First-principles data

A C atom (in C10H24N3W; bonded to N and 3 C; one of 2 alike) of the adsorbed product of the step O-H* + W(NtBu)2(NMe2)2 → O-W(NtBu)2(NMe2)* + HNMe2 on α-Al2O3 (0001) (hydroxylated, bridging OH: 15.3 nm⁻²) (areal coverage of 0.73 per square nanometer) was studied in r²SCAN+rVV10 (remark: the product may have lower forms), where its bonded C–N distance equals 1.44 Å, its shortest C–C bond length equals 1.53 Å, its largest bond length d(C–C) equals 1.54 Å and its vertical distance above the highest heavy atom of the adsorbate-free surface equals 3.5 Å.